Simulation summary

| compound | space group | system | method | remark | isotropic hyperfine coupling constant of ¹⁷⁷Hf [MHz] | dipolar ¹⁷⁷Hf hyperfine coupling constant T (A∥ = a_iso + 2T) [MHz] |
|---|---|---|---|---|---|---|
| monoclinic HfO2 | #14 | Ag interstitial (Ag(i)), charge +2, spin 1/2, about Ci symmetry, nucleus: Hf with 7 O at 2.03 to 2.25 Å and 1 Ag at 2.59 Å, 2.59 Å from the atom with the most spin, mean of 2 alike | r²SCAN on HSE06 geometries | hardly checked against measurements for such a metal; the isotropic part lacks core polarization | -8.31 | -0.49 |